Calculations on AsBeGeP (space group I212121) with r2SCAN+D3(BJ) (remark: doubtful: it includes the strain energy of another functional's geometry) yield an E_form of -0.28 eV atom⁻¹.
Calculations on B3 magnesium selenide (+2.4% biaxial strain in (111), no Poisson relaxation) with r2SCAN+D3(BJ) yield an ε(0) of 6.9.
With GGA-PBEsol, we obtain for AgAlO5S (space group C2/c) a lowest zone-center optical phonon frequency (negative if imaginary) of 52.14 cm^-1, a one-third of the trace of the high-frequency dielectric tensor of 3.443 and a static refractive index n(0) averaged over directions of 1.855.
With r²SCAN, we obtain for BiGaGe2Se5 (space group Cm) (remark: doubtful) a one-third of the trace of the high-frequency dielectric tensor of 13.09 and a static refractive index n(0) averaged over directions of 3.618.